First-principles data

r2SCAN run on TiGeO3 (R-3) finished: ΔHf = -2.45 eV atom⁻¹
r2SCAN run on ScCo2P2 (I4/mmm) finished: modulus of rigidity (G) = 106 GPa, modulus of elasticity = 264 GPa
r2SCAN run on trigonal Zr6HfSc2N9 (P-31m) finished: incompressibility = 254 GPa
r2SCAN run on monoclinic Zn24Se6S17 (Pm) finished: computed band gap Eg = 2.16 eV
r2SCAN run on YZn (Cmcm), (130) surface finished: vacuum work function = 3.58 eV
HSE06 run on triclinic Hf13Zn14CuO42 (P1) finished: ΔHf = -2.55 eV atom⁻¹
r2SCAN run on hexagonal Al3MgY5 (P6_3/mcm) finished: incompressibility = 56 GPa
r2SCAN run on orthorhombic SnZn2Au9Ca2 (C222), neutral V_Ca defect finished: ΔM_tot per vacancy = 0.00 Bohr magnetons
r2SCAN run on tetragonal In2MgGeN4 (I-42m) finished: ρ = 5.84 g/cm^3, formation energy ΔEcp relative to the most competing phases = 40 meV per atom, cohesive energy of the solid = 4.06 eV atom⁻¹
r2SCAN run on cubic Be3Cr2Si (P4_332), no spin finished: incompressibility = 202 GPa
r2SCAN run on Ba3Lu4O9 (R32), (01-12) surface finished: surface energy σ = 0.95 J/m²
r2SCAN run on hexagonal Sn2Hf4N3 (P-6m2) finished: ΔHf = -1.23 eV atom⁻¹
r²SCANh run on triclinic In8Cu16PbB7Se31Cl (P1) finished: ΔHf = -0.41 eV atom⁻¹
r2SCAN run on orthorhombic Y2CaSb2Te (Immm) finished: modulus of rigidity (G) = 35 GPa, modulus of elasticity = 86 GPa
r2SCAN run on triclinic Mg7CaSi8As16 (P1) finished: incompressibility = 59 GPa
r2SCAN run on monoclinic Ti4Sc3Mn5O16 (P2) finished: magnetic moment = 0.43 μB/atom
r2SCAN run on orthorhombic PtRhSiAs (Pmn2_1) finished: ρ = 10.84 g/cm^3, formation energy ΔEcp relative to the most competing phases = 182 meV per atom, cohesive energy of the solid = 5.24 eV atom⁻¹, D(EF) = 0.30 per eV per atom
r2SCAN run on tetragonal Ni9SiTe2(110) (I4/mmm), no spin finished: vacuum work function = 4.32 eV
r2SCAN run on orthorhombic La2N3H3 (Fddd) finished: ΔHf = -0.99 eV atom⁻¹
RPBE run on cubic ZnNi2Ge(110) (Fm-3m) finished: adsorption energy of atomic carbon at the GGA-RPBE level = 3.00 eV, CH3 adsorption energy (RPBE) = 1.19 eV, RPBE-calculated ΔE_ads(C) − ΔE_ads(CH3) = 1.81 eV
r2SCAN run on orthorhombic Pt4Ni7Te (Immm) finished: ΔHf = -0.08 eV atom⁻¹
r2SCAN run on rhombohedral MgBe2P2O8(3-1-21) (R3) finished: surface energy σ = 1.00 J/m²
r2SCAN run on tetragonal SnRu2Sc3Cs (I4/mmm) finished: surface energy γ of the lowest-energy face in its most stable termination = 0.06 J/m², electron work function for the energetically most favorable surface orientation and termination = 1.06 eV
r2SCAN run on HfTiC (F-43m) finished: ΔHf = -0.73 eV atom⁻¹